formula  space group  system  theory  remark  electron effective mass [m_e]
ilmenite-type MnGeO3  R-3  at 10 GPa  LAK  -  0.35
ZnCdLi2F6  R3, #146  -1.5% biaxial (11-20) strain at constant perpendicular cell length  DFT-PBEsol  -  0.52
AlGa2N3  P3m1, #156  -  DFT-PBEsol  -  0.22
Ti2Si3C5  P3m1, #156  [0001] axis strained uniaxially by +1%  DFT (LDA)  doubtful  0.94
MgTe3  P-421m  -  DFT-PBEsol  -  0.16
alpha-Sr3P2O8  R-3m, #166  under biaxial strain of -0.8% in the (0001) plane  DFT (LDA)  -  0.46
ordered Al0.25In0.75P  P-43m, #215  -  DFT-r2SCAN  -  0.12
GaB3N2P2  R3m, #160  -  vdW-DF-C09  -  0.49
TaNbO5  P21/m  -3% biaxial strain in the (001) plane  DFT-PBE  -  0.39
Y4S5O  Cm, #8  -  DFT-PBE  -  0.58
Zr2SrPbO6  Amm2, #38  -  DFT-PBE  doubtful  0.92
Ta2O5  Pmm2, #25  shear strain of +2.25% between the [001] and [100] directions  optB88-vdW  -  0.57
Cs2LiSbI6  Fm-3m  -  DFT (LDA)  -  0.32
WTiO5  I4mm, #107  -  DFT-r2SCAN  -  0.41
Zn4Se2STe  Pm, #6  under biaxial strain of -1.5% in the (010) plane  DFT-PBEsol  -  0.11
Al2GaInN4  P3m1, #156  -  rSCAN  -  0.23
VTaSc2O8  I-4, #82  -  DFT-PBEsol  -  3.26
PbLi8O6  R-3, #148  at 2.5 GPa  DFT-PBEsol  -  0.70
ordered Sn0.125Si0.375Ge0.5  P-43m, #215  -  DFT-PBEsol  doubtful: the gap is so narrow that the bands may be inverted  0.08
Mg2GeO4  Fd-3m, #227  -  MS2  -  0.32
Pb2SnTiO6  P4mm  -  DFT-PBEsol  -  0.49
ZnCd2MgS4  Pm, #6  +2.4% biaxial (001) strain at constant perpendicular cell length  DFT-PBEsol  -  0.16
CdHgPCl  Pmm2  +2.4% biaxial strain in the (010) plane, other dimensions held  r2SCAN+rVV10  -  0.21
NbTiBaNaO6  F-43m, #216  -  DFT-r2SCAN  -  0.52
ordered Hf0.5Ti0.5O2  Pmmm, #47  shear strain of +4.5% between the [100] and [001] directions  DFT-PBEsol  doubtful  0.95
Al2MnTe4  Fmm2, #42  -2.4% biaxial (001) strain at constant perpendicular cell length  DFT-PBEsol  doubtful: the gap is so narrow that the bands may be inverted  0.65
ZrSnO3  Pm-3m, #221  in the unit cell of PbZrO3  SCAN  -  0.26
SiGeN2O  P21, #4  under biaxial strain of +2% in the (100) plane  DFT-PBE  -  0.42
ordered Hf0.4Zr0.6O2  R-3m, #166  at 4 GPa  DFT-PBEsol  -  0.83
ordered MoSe0.75S1.25  Cm, #8  -3.6% biaxial (100) strain at constant perpendicular cell length  r2SCAN+D3(BJ)  doubtful  0.47
Mg2LiNaF6  Amm2, #38  -  DFT-r2SCAN  -  0.59
GaSc4YN6  Cm, #8  -  DFT-PBEsol  -  0.23